{"compound": "ZrNbTi6Si8", "space_group": "P2/m", "system": "neutral Ti vacancy (site 3 of 4), 32-atom cell", "method": "HSEsol", "N(E) within ~0.4 eV of E_F [states/eV per atom]": 0.433}
{"compound": "trigonal K2SO3 (potassium sulfite)", "space_group": "P-3m1", "system": "Ra_{K} (site 3 of 3), 1 of 12 replaced", "method": "DFT-LDA", "remark": "doubtful: the cell's symmetry or starting geometry may have kept it from a lower structure", "calculated widest gap in the density of states around E_F [eV]": 4.261, "calculated HOMO-LUMO gap [eV]": 0.000}
{"compound": "tetragonal TaW", "space_group": "P4/nmm", "system": "Pb_{Ta}, 1 of 16 replaced", "method": "r2SCAN meta-GGA", "N(E) within ~0.4 eV of E_F [states/eV per atom]": 0.669}
{"compound": "PtSe2", "space_group": "R-3m", "system": "sheet, 1 layer", "method": "r2SCAN meta-GGA", "VBM depth below vacuum [eV]": 5.9}
{"compound": "Cs3IrF6", "space_group": "C2/m", "system": "Ba substituting for Cs (6-fold site), 1 in 9", "method": "DFT (PBEsol)", "a-axis lattice constant [Å]": 11.39, "b [Å]": 6.385, "c-axis lattice parameter [Å]": 6.770, "mean dopant-site bond length (CN = 6) [Å]": 2.538, "change in average atomic volume [%]": -1.093}
{"compound": "hexagonal Hf4ZnInC2", "space_group": "P-6m2", "system": "neutral Zn_{Hf} (site 1 of 2), simulation box of 32 atoms", "method": "r2SCAN meta-GGA", "N(E) within ~0.4 eV of E_F [states/eV per atom]": 0.451}
{"compound": "hexagonal TiNi2Al", "space_group": "P6_3/mmc", "system": "neutral V_{Ti}, simulation box of 32 atoms", "method": "HSE06 hybrid DFT", "N(E) within ~0.4 eV of E_F [states/eV per atom]": 0.526}
{"compound": "tetragonal TiIn3", "space_group": "I4/mmm", "system": "neutral C_{i}, simulation box of 36 atoms", "method": "HSE06 hybrid DFT", "N(E) within ~0.4 eV of E_F [states/eV per atom]": 0.337}
{"compound": "orthorhombic CoGa2Al6(010) surface", "space_group": "Immm", "system": "d_slab = 11.9 Å", "method": "r2SCAN meta-GGA", "E_surf [J m-2]": 1.3}
{"compound": "tetragonal HfTi3C2N2(110) surface", "space_group": "P4mm", "system": "d_slab = 6.5 Å", "method": "HISS", "work function Φ [eV]": 3.1}
{"compound": "tetragonal Sc3BC3(110) surface", "space_group": "P4/mmm", "system": "d_slab = 7.0 Å", "method": "DFT-LDA", "remark": "doubtful: it includes the strain energy of another functional's geometry", "E_surf [J m-2]": 1.5}
{"compound": "trigonal YSc3In2N6", "space_group": "P-3m1", "method": "HSE06 hybrid DFT", "calculated widest gap in the density of states around E_F [eV]": 1.967, "calculated HOMO-LUMO gap [eV]": 1.967}